Task: estimate the HISS result for TiCu2Al in Fm-3m.
Answer: near-Fermi-level density of states (DOS, window half-width ≈ 0.2 eV) 0.312 states/eV per atom and mean magnitude of the group velocity on the Fermi surface 6.864 10⁵ m/s

Task: estimate the HSE06 hybrid DFT result for the AgSO4 (100) surface in No. 82 (5.9 Å film).
Answer: work function 7.93 eV

Task: estimate the WC result for In_Bi× in Ag4InBi in No. 216 (24-atom cell, from the pure elements) (remark: doubtful: it includes the strain energy of another functional's geometry).
Answer: formation energy E_f 0.21 eV

Task: estimate the PET-OMat-S (machine-learned potential) result for H_i× in In5Al2PAs6 in No. 44 (28-atom cell, from the pure elements).
Answer: formation energy E_f 1.15 eV

Task: estimate the RS-DDH result for hexagonal YGaO3 in No. 185.
Answer: theoretical widest band gap in the vicinity of the Fermi level 5.557 eV and theoretical ε(lowest unoccupied) − ε(highest occupied) 5.557 eV

Task: estimate the r2SCAN meta-GGA result for a neutral Au-on-Nb antisite in NbAuAl in P-6m2 (36-atom cell).
Answer: mean radial displacement of the defect's first coordination shell (positive outward) 0.008 Å and maximum displacement of a host atom from its unrelaxed position 0.105 Å

Task: estimate the HSE06 hybrid DFT result for Heusler TiPd2Al in Fm-3m.
Answer: theoretical Eg 0.00 eV

Q: What does DFT (PBEsol) give for a (110) film of MgZrPd2 (about 9 Å thick)?
A: The cell length a is 4.578 Å, the length of lattice vector b is 6.475 Å, the nearest-neighbor distance averaged over all atoms is 2.706 Å and the thickness between the outermost atoms is 7.100 Å.

Q: What does PET-OMat-S+D3(BJ) (machine-learned potential) give for InGaAl3Sb5 in Cm?
A: The lowest optical phonon frequency at Γ (imaginary shown as negative) is 37.84 cm-1.

Task: estimate the DFT (PBEsol) result for the (100) surface of RuPtNi2 in I-4m2 (3.6 Å film).
Answer: surface formation energy 2.69 J/m2

Q: What does HSE06+D3 give for In5GaSe6 in No. 8?
A: The cell length a is 20.71 Å, the length of lattice vector b is 3.978 Å, the lattice constant c is 8.834 Å, the ρ is 5.287 g/cm3, the nearest-neighbor distance averaged over all atoms is 2.591 Å and the angle between the a and c axes of the conventional cell is 105.3 degrees.

Q: What does MACE-MPA-0 (machine-learned potential) give for V10Mn in C2/m?
A: The volume is 13.0 Å^3/atom.